DFT results

According to HISS, a Ge DB backed by three Ge atoms near the Ge(001)/GeO$_{2}$ interface (0.9 Å into the Ge from interface 1, total charge -1, reaction: Ge-H + H in a bond of the channel → bare Ge + H2) (remark: one path at one site in one model; the bonds that change differ from those named; not checked against measurements) has an energy of the initial state relative to the neutral dangling bond alone, H2 in the gas and an electron at the conduction edge of Ge of 0.52 eV, an energy of the transition state relative to the neutral dangling bond alone, H2 in the gas and an electron at the conduction edge of Ge of 1.19 eV and an energy of the final state relative to the neutral dangling bond alone, H2 in the gas and an electron at the conduction edge of Ge of -0.56 eV.